Computed values

compound  case  theory  remark  result
α-cristobalite SiO2(101) with 2.4 OSiMe3 and 2.4 OH per nm²  etch step (*O)Si(CH3)3 + COF2(g) → (*O)SiF(CH3)2 + CH3(COF)(g) (COF2 replacing CH3), 1.63 nm² cell  ωB97M-V//r2SCAN+rVV10  r2SCAN+rVV10 missed its lab check on barriers; the saddle may be that of another motion  intrinsic activation energy (relative to the adsorbed reactant) 1.73 eV; energy of the TS referenced to the separated reactants 1.39 eV; reverse reaction barrier with the products still adsorbed 3.94 eV; effective barrier including desorption, defined as the largest rise from any state to a later state 1.73 eV
Cl-Si(100) surface (2×1, 1 Cl on each dimer atom)  etch step (*Si)2(*SiCl)Si• + CCl4(g) → (*Si)2(*SiCl)SiCl + CCl3(g) (the dangling bond taking Cl from CCl4), cell area 1.18 nm²  r2SCAN+rVV10  this method missed its lab check on barriers; no saddle was found; semilocal DFT tends to lower or remove radicals' barriers  ΔE‡ relative to the initial state of the path 0.00 eV; overall reaction barrier, taken as the greatest climb from any state to a later one on the energy profile including desorption 0.25 eV